Simulation summary

| Formula | Symmetry | System | Method | Remark | γ_surf [J m-2] |
|---|---|---|---|---|---|
| Zr2RhNi6 | C2/m | (001) surface, 18.0 Å film | r2SCAN meta-GGA | - | 2.34 |
| AlNiPdTi | F-43m, no. 216 | (110) face, thickness t = 12.8 Å | HSE06 hybrid DFT | doubtful: it includes the strain energy of another functional's geometry | 1.69 |
| La4CSe3 | P2/c, no. 13 | (010) face, thickness t = 8.4 Å | PET-OMat-S (machine-learned potential) | - | 0.61 |
| Pd2Ti | I4/mmm, no. 139 | (001) face, thickness t = 12.9 Å | MACE-MPA-0 (machine-learned potential) | - | 1.40 |
| CeSr2O4 | Pbam, no. 55 | (010) face, thickness t = 5.1 Å | PET-OMat-S (machine-learned potential) | - | 0.81 |
| Al2Pt3 | P6_3/mmc, no. 194 | (0001) face, thickness t = 6.5 Å | HSE06 hybrid DFT | doubtful: it includes the strain energy of another functional's geometry | 1.10 |
| SnRh2 | Pnma, no. 62 | (001) face, thickness t = 12.0 Å | SOGGA | doubtful: it includes the strain energy of another functional's geometry | 1.97 |
| MoPtNi2 | I4/mmm | (100) surface, 5.6 Å film | mBEEF | doubtful: it includes the strain energy of another functional's geometry | 2.55 |
| MoBiO4 | Pnc2 | (010) surface, 5.4 Å film | r2SCAN+SOC | - | 0.42 |
| BiScO3 | P2_1/c, no. 14 | (001) face, thickness t = 3.8 Å | MACE-MPA-0 (machine-learned potential) | - | 0.36 |
| AlIn4N3P2 | R3m, no. 160 | (11-20) face, thickness t = 5.5 Å | GGA-PBEsol | - | 0.68 |
| MoCu4 | I4/mmm | (110) surface, 7.2 Å film | HSE06 hybrid DFT | doubtful: it includes the strain energy of another functional's geometry | 1.81 |